With PBEsol ΔSCF on r²SCAN+rVV10 geometries, we obtain for a surface Ge atom (bonded to 3 Ge, and to O of the adsorbate; 0.7 Å below the adsorbate-free surface's top heavy atom) beside intact adsorbed acetic acid on Ge(100)-p(2×2) (clean, buckled dimers) (coverage = 0.78/nm2) (remark: a 3p hole stands in for the 3d one) a core-level Ge 3d5/2 binding energy (from the vacuum level of the adsorbate-free surface, calibrated to one measured line) of 34.29 eV and a core-level Ge 3d5/2 binding-energy shift (relative to the substrate's own line) of 0.47 eV.

Calculations on clean Si₀.₅Ge₀.₅(100)-p(2×2) with buckled dimers with PBEsol ΔSCF on r²SCAN+rVV10 geometries (remark: one random arrangement of the alloy; a 3p hole stands in for the 3d one) yield a core-level Ge 3d5/2 binding energy (interior line, about 4 Å deep, from the vacuum level, calibrated to one measured line) of 33.93 eV.